| Crystal | Symmetry | Functional | Remark | Result |
|---|---|---|---|---|
| Mg4NiAu2 | R-3m | r²SCAN | - | 400–700 nm absorption cross section per volume of a sphere in water in the small-particle limit 16 μm²/μm³; 700–1350 nm absorption cross section per volume of a sphere in water in the small-particle limit 3.7 μm²/μm³ |
| BaMnF6 | R-3 | r2SCAN+U | - | n(Ba 5p) per atom summed over filled states 6.0; Ba 5p-band center vs. VBM (occupied states) -8.86 eV; n(Mn 3d) per atom summed over filled states 4.6; Mn 3d-band center vs. VBM (occupied states) -3.23 eV; n(F 2p) per atom summed over filled states 5.6; F 2p-band center vs. VBM (occupied states) -1.79 eV |
| RbV2Br8 | P-1 | r2SCAN+U+rVV10 | - | average QTAIM charge of Rb 0.87 e; average QTAIM charge of V 1.63 e; average QTAIM charge of Br -0.52 e |
| Ca3C3Br2 | Cmcm | r²SCAN | - | E_form -1.1 eV per atom |
| Rh3Pt | C2/m | r²SCAN | - | ε2 at 3 eV excluding the intraband (Drude) term 15; ε2 at 5 eV excluding the intraband (Drude) term 3.9 |
| SrLa5In6 | Immm | r²SCAN | - | Vzz at the Sr nucleus 1.17 ×10²¹ V/m²; η of the EFG at Sr 0.71; modulus of the strontium nuclear quadrupole coupling e²Qq/h 8.64 MHz; highest nuclear quadrupole resonance frequency of strontium 1.38 MHz |
| ZrRu2Zn | P4/mmm | r²SCAN | - | mean local plus induced spin moment per Ru atom 0.29 μ_B |
| Hf3Zr3ZnSb2 | P-62m | r²SCAN | metallic, and in good metals electrons carry most of the heat | bulk/shear modulus ratio 1.72; compressional wave velocity 4.75 km/s; sound velocity vT (shear mode) 2.72 km/s; Debye velocity 3.02 km/s; ΘD 323 K; amorphous limit of the lattice thermal conductivity 0.73 W/m-K |